* F-decorated Σ9 (221)[11̄0] symmetric tilt grain boundary in bcc Mo, solute coverage of 1.12 nm⁻²: DFT (r2SCAN) (remark: this method missed its lab check) minimum segregation energy over all sites, relative to the most stable bulk Mo site (negative if bound) -2.94 eV